Relaxed structures from a DFT study of the aqueous cleavage of the Ga-O bond of Ga(OH)2(H2O)-OSi(OH)3 (a cluster model of a silicate of Ga) by F⁻; 3 further explicit waters

They can include metastable forms and fragments. Learned potentials proposed many of the starting structures.

The reactants' complex (1 F, 1 Ga, 13 H, 10 O and 1 Si atoms, charge -1, singlet), relaxed in B3LYP-D4 in a continuum of water:
26
pbc="F F F"
O -0.033 2.098 -0.202
Si -0.842 1.168 -1.301
O -2.287 0.723 -0.67
O -1.11 2.094 -2.637
O 0.045 -0.077 -1.796
Ga 0.802 -1.591 -1.08
O 1.481 -1.082 0.669
O 2.225 -2.217 -2.056
O -0.516 -2.855 -0.82
F -0.198 -0.794 2.444
O -2.197 -1.482 0.852
O 2.537 1.33 0.365
O -0.656 1.756 2.359
H -0.317 2.017 0.755
H -2.299 -0.091 -0.089
H -1.541 2.951 -2.509
H 1.97 -0.207 0.607
H 2.854 -1.508 -2.257
H 0.772 -0.974 1.422
H -0.171 -3.695 -0.482
H -1.691 -2.084 0.252
H -1.52 -1.232 1.531
H 3.122 1.375 -0.407
H 1.677 1.714 0.065
H -1.599 1.89 2.538
H -0.508 0.772 2.448
